- diamond (C), defect pair of a substitutional Be impurity and a substitutional Si impurity (BeC–SiC), charge -1, spin 1/2, about C3v symmetry, nucleus: C with 4 C at 1.53 to 1.55 Å, 4.95 Å from the atom with the most spin, mean of 3 alike: DD-PBE0 on HSE06 geometries isotropic ¹³C hyperfine coupling a 18.5 MHz, axial ¹³C hyperfine coupling b (A∥ = a + 2b) 1.94 MHz, net spin on the atom (in its Voronoi cell) 0.016 electrons
- dissociation of adsorbed (CH3)3CNH2 into adsorbed CH3C(CH2)(CH3)NH2 and H on C2H5-precovered Ru(0001) (4.9 C2H5 per nm²), cell cross-section 1.02 nm^2: harmonic transition-state theory on optB88-vdW//rev-vdW-DF2 (remark: the same calculation in rev-vdW-DF2 missed its lab check on clean surfaces' barriers; the layer has a lower arrangement that the search missed; the layer rearranges into a higher form than its reference, and a lower one may exist; the search may have missed a lower arrangement of the layer; any barrier to entering the layer is left out; may be too fast, as any rise to the separated fragments isn't counted) log10 of the reaction probability per collision from the gas (300 °C, if the layer doesn't block it) -6.0